When TlZn₂I₅ in C2, monoclinic (constrained to the CsZn₂I₅ lattice) is calculated with hybrid DFT (HSE06) (remark: doubtful), the hole eff. mass (directional harmonic avg.) is 2.051 m0. When LiSmPd₂P₂ in P-3m1, trigonal (-2.4% [1-100] uniaxial strain) is calculated with DFT (PBEsol), the a-axis length is 4.037 angstrom, the c is 6.638 angstrom, the volumetric mass density is 7.529 g cm⁻³, the mean nearest-neighbour distance is 2.502 angstrom, the distance from palladium to the closest atom in its first coordination shell is 2.375 angstrom and the distance from palladium to the furthest atom in its first coordination sphere is 2.582 angstrom. When RbBe₄As₃ in P4/mmm, tetragonal is calculated with DFT (r2SCAN), the theoretical electronic band gap is 0.85 eV. When InSc₂CSn in P4/mmm, tetragonal is calculated with hybrid DFT (HSE06) (remark: doubtful: it includes the strain energy of another functional's geometry), the heat of formation is -0.39 eV per atom. We ran DFT (r2SCAN) on Na3CrBr6 in P-31c (on the lattice of Na3CrCl6) and found that its lowest zone-centre optic mode frequency (negative when imaginary) is 10.38 cm⁻¹. When CsPbBr₃ in P4/mbm, tetragonal is calculated with TASK, the median optical transition energy E_med is 7.993 eV. When Lu₃Co₂Zn in P4/mmm, tetragonal is calculated with DFT (r2SCAN), the D(E) averaged from about 0.2 eV below to about 0.2 eV above EF is 0.552 states/eV per atom, the near-EF spin polarization is 14.87 %, the Voigt–Reuss–Hill shear modulus is 50.64 GPa, the Hill-averaged Young's modulus is 125.9 GPa, the C11 is 154.7 GPa and the C12 is 43.42 GPa. When WInO₄ in P-3m1, trigonal is calculated with DFT (PBEsol), the me* is 2.08 m0. When CdGa₄S₇ in C2/c, monoclinic is calculated with TM, the theoretical smallest valence-to-conduction band gap at the same k-point is 1.275 eV. When Co₂Pt₂Fe in Imm2, orthorhombic is calculated with PET-OMat-S (machine-learned potential), the cell volume per atom is 13.2 Å³ per atom. We ran LAK on H₄NiO₂F₂ in C2/m, monoclinic and found that its max. atomic spin moment ms is 1.768 μB and its median optical transition energy E_med is 14.79 eV. When YBrClI in P-1, triclinic (+1% [010] uniaxial strain, lateral dimensions fixed) is calculated with rVV10, the theoretical electronic band gap is 2.44 eV.